| Compound | Case | Method | Surface-normal KE of SiCl$_3$ at 22.79 fs [eV] | Surface-normal KE of SiCl$_3$ at 44.79 fs [eV] | Surface-normal KE of SiCl$_3$ at 73.39 fs [eV] | Surface-normal KE of SiCl$_3$ at 112.99 fs [eV] | Surface-normal KE of SiCl$_3$ at 200.99 fs [eV] |
|---|---|---|---|---|---|---|---|
| surface obtained by adding 6.8 HCl units per nm² to clean Si(100) with p(2×2) dimer buckling | recoil ejection of SiCl3 from the surface, single trajectory, recoil energy 4.343 eV, whole SiCl$_3$ group kicked along the outward surface normal, 1 Si–Si bond to the surface, group's Si atom 1.03 Å below the topmost atom, 1.18 nm² cell, 0 K | r2SCAN molecular dynamics | 3.63 | 2.67 | 1.62 | 0.63 | 0.11 |